DFT results

- LiCeCu2P2 (P-3m1): optPBE-vdW magnetic moment 0.1 Bohr magnetons per atom
- (11-20) SrPdF6 surface (R-3m, no. 166), slab thickness = 7.3 Å: r²SCAN surface energy σ 0.2 J m-2
- Lu2TiSiO7 (Cm, no. 8), S at the O position (site 3 of 5), substituted fraction x = 1/21: SevenNet-l3i5+D3(BJ) (machine-learned potential) substitutional energy 3.6 eV
- Ca2PtAl3 (P63/mmc, no. 194), neutral interstitial B atom, 36-atom host supercell: r²SCAN+SOC density of electronic states g(E) within roughly 0.4 eV on either side of the Fermi level 0.312 states/eV per atom
- CdHg2Te3 (Cc, no. 9): HISS calculated band gap 0.7 eV
- (110) VPtGa surface (I4mm, no. 107), slab thickness = 9.8 Å: HISS density of electronic states g(E) within roughly 0.2 eV on either side of the Fermi level 0.415 states/eV per atom
- MgCd2Zn3S6 (P31m, no. 157): DFT-LDA effective mass of electrons 0.16 m₀
- Cu7Ag (P-6m2, no. 187): r²SCAN D_calc 9.345 g/cm3, average nearest-neighbor distance ⟨dNN⟩ 2.546 Å, unit cell dimension a 5.196 Å, cell length c 4.200 Å, Ag–neighbour distance averaged over the 12 closest atoms 2.606 Å, Cu–neighbour distance averaged over the 12 closest atoms 2.587 Å